At the DFT (r2SCAN) level, Ca2As [I4/mmm, #139] shows an E_form of -1.1 eV atom⁻¹.
According to DFT (PBE), BeMnF4 [I-4, #82] has an E_form of -2.7 eV atom⁻¹.
According to HSE06+D3, (C2H10N2)(Br2)Br2 [C2/c, #15] has an E_form of -0.4 eV atom⁻¹.
According to DFT (r2SCAN), Fe7NiRh [P1, #1] has an E_form of -0.1 eV atom⁻¹.
At the r2SCAN+U+rVV10 level, SrCaMnAlO5 [Cm, #8] shows an E_form of -3.0 eV atom⁻¹.
According to DFT (PBE), SrAuIn [Pnma, #62] has an E_form of -0.7 eV atom⁻¹.
At the r2SCAN+rVV10 level, hexagonal K3Bi [P63/mmc, #194] shows an E_form of -0.5 eV atom⁻¹. In experiments on K3Bi (P63/mmc), the formation enthalpy is -54.1 kcal/mol (Na3Bi type, 298 K).
At the DFT (r2SCAN) level, KAuSb [Cmcm, #63] shows an E_form of -0.5 eV atom⁻¹.